Simulation summary

Within r2SCAN, Ru in Fm-3m (in shear on (111) along [11-2], other stresses relaxed) is found to have an initial shear modulus of 153 GPa.

HfO2 in Pca21 (polar orthorhombic structure, axes b < c < a, in shear on (001) along [100], other stresses relaxed) was studied in r2SCAN, where its initial shear modulus equals 98 GPa.

titanium disilicide (TiSi2) in No. 63 (C49 structure with a < c < b, shear stress on (001) along [100] only, all other components zero) was studied in r2SCAN, where its initial shear modulus equals 142 GPa.

Within r2SCAN, IrAl3 in No. 194 (Na3As-type crystal, [2-1-10] shear loading on (01-10), cell otherwise free to relax) is found to have an initial shear modulus of 38 GPa.